First-principles data

According to scalar-relativistic r2SCAN, a neutral Rh atom interacting with a neutral Pd atom in vacuum (lowest electronic state found) has an energy of the next electron configuration found above the lowest (1.1 Å apart) of 0.76 eV, an energy of the next electron configuration found above the lowest (1.2 Å apart) of 0.39 eV, an energy of the next electron configuration found above the lowest (1.3 Å apart) of 0.96 eV, an energy of the next electron configuration found above the lowest (1.4 Å apart) of 0.79 eV, an energy of the next electron configuration found above the lowest (1.5 Å apart) of 0.35 eV and an energy of the next electron configuration found above the lowest (1.6 Å apart) of 0.18 eV.

According to scalar-relativistic r2SCAN, a neutral Nb atom interacting with a neutral Ru atom in vacuum (lowest electronic state found) has an energy of the next electron configuration found above the lowest (0.7 Å apart) of 0.43 eV, an energy of the next electron configuration found above the lowest (0.8 Å apart) of 0.38 eV, an energy of the next electron configuration found above the lowest (0.9 Å apart) of 0.30 eV, an energy of the next electron configuration found above the lowest (1 Å apart) of 0.24 eV, an energy of the next electron configuration found above the lowest (1.1 Å apart) of 0.16 eV and an energy of the next electron configuration found above the lowest (1.2 Å apart) of 0.05 eV.

At the scalar-relativistic r2SCAN level, an isolated pair of neutral Sn and Lu atoms (lowest electronic state found) shows an energy of the next electron configuration found above the lowest (0.9 Å apart) of 0.67 eV, an energy of the next electron configuration found above the lowest (1 Å apart) of 0.28 eV, an energy of the next electron configuration found above the lowest (1.1 Å apart) of 0.12 eV, an energy of the next electron configuration found above the lowest (1.2 Å apart) of 0.19 eV, an energy of the next electron configuration found above the lowest (1.3 Å apart) of 0.23 eV and an energy of the next electron configuration found above the lowest (1.4 Å apart) of 0.73 eV.

According to scalar-relativistic r2SCAN, a neutral S atom interacting with a neutral Ti atom in vacuum (lowest electronic state found) has an energy of the next electron configuration found above the lowest (1.2 Å apart) of 0.18 eV, an energy of the next electron configuration found above the lowest (1.3 Å apart) of 0.26 eV, an energy of the next electron configuration found above the lowest (1.4 Å apart) of 0.23 eV, an energy of the next electron configuration found above the lowest (1.5 Å apart) of 0.36 eV, an energy of the next electron configuration found above the lowest (1.6 Å apart) of 0.56 eV and an energy of the next electron configuration found above the lowest (1.8 Å apart) of 0.99 eV.

At the scalar-relativistic r2SCAN level, a neutral B atom interacting with a neutral Mn atom in vacuum (lowest electronic state found) shows an energy of the next electron configuration found above the lowest (0.5 Å apart) of 0.64 eV, an energy of the next electron configuration found above the lowest (0.6 Å apart) of 0.22 eV, an energy of the next electron configuration found above the lowest (0.7 Å apart) of 0.71 eV, an energy of the next electron configuration found above the lowest (0.9 Å apart) of 0.04 eV, an energy of the next electron configuration found above the lowest (1 Å apart) of 0.87 eV and an energy of the next electron configuration found above the lowest (1.3 Å apart) of 0.61 eV.

According to scalar-relativistic r2SCAN, an isolated pair of neutral O and Pd atoms (lowest electronic state found) has an energy of the next electron configuration found above the lowest (0.25 Å apart) of 0.51 eV, an energy of the next electron configuration found above the lowest (0.3 Å apart) of 0.24 eV, an energy of the next electron configuration found above the lowest (0.35 Å apart) of 0.59 eV, an energy of the next electron configuration found above the lowest (0.4 Å apart) of 0.61 eV, an energy of the next electron configuration found above the lowest (0.45 Å apart) of 0.24 eV and an energy of the next electron configuration found above the lowest (0.8 Å apart) of 0.93 eV.

According to scalar-relativistic r2SCAN, a neutral Ru atom interacting with a neutral Xe atom in vacuum (lowest electronic state found) has an energy of the next electron configuration found above the lowest (2.2 Å apart) of 0.09 eV, an energy of the next electron configuration found above the lowest (2.4 Å apart) of 0.04 eV, an energy of the next electron configuration found above the lowest (2.6 Å apart) of 0.09 eV, an energy of the next electron configuration found above the lowest (2.8 Å apart) of 0.11 eV, an energy of the next electron configuration found above the lowest (3 Å apart) of 0.09 eV and an energy of the next electron configuration found above the lowest (3.25 Å apart) of 0.06 eV.

At the scalar-relativistic r2SCAN level, a neutral He atom interacting with a neutral Os atom in vacuum (lowest electronic state found) shows an energy of the next electron configuration found above the lowest (2.4 Å apart) of 0.15 eV, an energy of the next electron configuration found above the lowest (2.6 Å apart) of 0.18 eV, an energy of the next electron configuration found above the lowest (2.8 Å apart) of 0.06 eV and an energy of the next electron configuration found above the lowest (3 Å apart) of 0.04 eV.